Cleavage along a (111) plane doped with Te at Si sites in cubic Si [Fd-3m] (tellurium sheet concentration 1.95/nm², equivalent to 1 in every 4 primitive planar cells, neutral supercell, split at an interlayer distance of 2.36 Å) was studied in r²SCAN (remark: not checked against measurements; may depend on the slab's thickness; less certain, as the guest may lift the face's reconstruction), where its change in relaxed ideal work of fracture per Te atom (energy at the new surface minus that in the bulk, negative if embrittling) equals -2.95 eV, its relative shift of the relaxed separation work from the pure-crystal value equals -30.4 % and its relaxed W<sub>sep</sub> (total for the two surfaces) equals 2.11 J m-2.
Cleavage along a (111) plane doped with Te at Cu sites in cubic Cu [Fm-3m] (tellurium sheet concentration 4.52/nm², equivalent to 1 in every 4 primitive planar cells, neutral supercell, split at an interlayer distance of 2.06 Å) was studied in PBEsol on rescaled r²SCAN geometries (remark: the same calculation in r2SCAN missed its lab check), where its change in relaxed ideal work of fracture per Te atom (energy at the new surface minus that in the bulk, negative if embrittling) equals -2.59 eV and its relative shift of the relaxed separation work from the pure-crystal value equals -57.4 %.